Computed values

ordered ZrCuSiAs0.5P0.5 [P4mm, tetragonal], neutral Cu self-interstitial (Cu_i), 32-atom cell
functional: hybrid DFT (HSE06)
density of electronic states g(E) within roughly 0.4 eV on either side of the Fermi level: 0.178 states/eV per atom